Calculated properties

At the LDA level, a neutral Cu interstitial defect in tantalum(V) oxide (Ta2O5) [Cmmm, no. 65] (Ta-rich chemical potentials, 42 atoms per supercell, biaxial ε_∥ = +1.5% in (001)) (remark: doubtful: it includes the strain energy of another functional's geometry) shows a defect formation energy of 1.68 eV.